Computed values

We ran PBEsol on SrPtGe2Si (I4mm) and found that its electron-phonon resistivity at 300 K is 18.0 μΩ·cm. We ran PBEsol on ordered W0.5Mo0.5 (#227) and found that its electron-phonon resistivity at 300 K is 6.0 μΩ·cm. When ScTiRu (#189) is calculated with r2SCAN (remark: doubtful), the electron-phonon resistivity at 300 K is 251.8 μΩ·cm. We ran PBEsol on Ti2NbV3N6 (#146) and found that its electron-phonon resistivity at 300 K is 33.1 μΩ·cm. We ran PBEsol on NiAl4 (R-3m) and found that its electron-phonon resistivity at 300 K is 6.1 μΩ·cm. We ran r2SCAN on Mg2PtAg (#225) and found that its electron-phonon resistivity at 300 K is 4.7 μΩ·cm. We ran r2SCAN on LaYCuGe (#38) and found that its electron-phonon resistivity at 300 K is 117.7 μΩ·cm. When Y3AlN (#221) (-1.6% isotropic strain within the (111) plane) is calculated with r2SCAN, the electron-phonon resistivity at 300 K is 24.2 μΩ·cm.